Simulation summary

- cubic perovskite SrFeO3 (Pm-3m), neutral Sr vacancy, 35-atom cell: GGA-PBEsol electronic density of states near the Fermi level (within about 0.4 eV) 0.309 states/eV per atom, degree of spin polarisation around EF -22.06 %, net spin magnetization integrated over the cell 23.87 μ_B, maximum local spin moment 2.678 μ_B
- Sr2Pd4PAs3 (P-4m2): r²SCAN electronic density of states near the Fermi level (within about 0.4 eV) 0.483 states/eV per atom
- V3Cr2 (I4/mmm, no. 139): GGA-PBEsol electronic density of states near the Fermi level (within about 0.4 eV) 1.172 states/eV per atom
- Ba2RhPdGa (P4/nmm, no. 129), rubidium substituting for barium (10-fold site), 25% Rb doping: optB88-vdW electronic density of states near the Fermi level (within about 0.4 eV) 0.453 states/eV per atom
- SrCuO2 (Cmcm, no. 63), indium substituting for copper, sublattice concentration 1/8: r2SCAN+rVV10 (remark: doubtful: this method may have relaxed the cell to another structure than the given one) electronic density of states near the Fermi level (within about 0.4 eV) 0.243 states/eV per atom
- HfPd2P2 (P-3m1, no. 164), neutral hafnium on the phosphorus site, 30 atoms/cell: MVS electronic density of states near the Fermi level (within about 0.4 eV) 0.462 states/eV per atom
- Co6Ni3Cu (Amm2, no. 38): r²SCAN electronic density of states near the Fermi level (within about 0.4 eV) 0.770 states/eV per atom, degree of spin polarisation around EF -64.17 %, maximum local spin moment 1.989 μ_B
- Hf2NbPd9 (P4/mmm, no. 123): HSE electronic density of states near the Fermi level (within about 0.4 eV) 0.554 states/eV per atom
- Mg2Pd4In3 (P-3m1), Au substituting for Pd (14-fold site), 1 in 16: r2SCAN+rVV10 electronic density of states near the Fermi level (within about 0.4 eV) 0.319 states/eV per atom
- Zr3TaS8 (R-3m, no. 166), niobium substituting for tantalum, sublattice concentration 1/4: r2SCAN+D3(BJ) electronic density of states near the Fermi level (within about 0.4 eV) 0.322 states/eV per atom
- TiCu2Al3 (Pm, no. 6), neutral missing copper atom (9-fold site), 24 atoms/cell: HSE electronic density of states near the Fermi level (within about 0.4 eV) 0.342 states/eV per atom
- VTa2NbC4 (R-3m, no. 166): rev-vdW-DF2 electronic density of states near the Fermi level (within about 0.4 eV) 0.397 states/eV per atom
- Ta2Nb4As3P3 (Cm), neutral Ta vacancy (next to 2 As and 4 P), 36-atom cell: r²SCAN electronic density of states near the Fermi level (within about 0.4 eV) 0.370 states/eV per atom
- Lu5Si3 (P6_3/mcm, no. 193), neutral missing lutetium atom (8-fold site), 32 atoms/cell: HSEsol electronic density of states near the Fermi level (within about 0.4 eV) 0.322 states/eV per atom
- Y5PdAl4 (P4/mmm, no. 123), neutral missing yttrium atom (site 1 of 3), 40 atoms/cell: r2SCAN-L electronic density of states near the Fermi level (within about 0.4 eV) 0.569 states/eV per atom
- B1 indium arsenide, tantalum substituting for indium, sublattice concentration 1/16: GGA-PBEsol electronic density of states near the Fermi level (within about 0.4 eV) 0.449 states/eV per atom